Simulation summary

crystal & space group & system & method & ionisation energy by DD-RSH-CAM at the most stable face [eV] & electron affinity by DD-RSH-CAM [eV] \\
\hline
Mg2SeS & #166 & (10-14) slab & DD-RSH-CAM, as a correction to r²SCAN & 5.81 & 2.41 \\